ZnAl4Si (space group No. 141) by r²SCAN => basal-plane ρe-ph at 300 K 13.47 uOhm cm, e-ph resistivity at 300 K (I ∥ c) 15.29 uOhm cm, electron-phonon mass enhancement parameter λ 0.652, electron mean free path λ (300 K) 7.882 nm
Mg2Zn2SSe3 (space group No. 25) by r²SCAN => average volume per atom 23.6 A^3/atom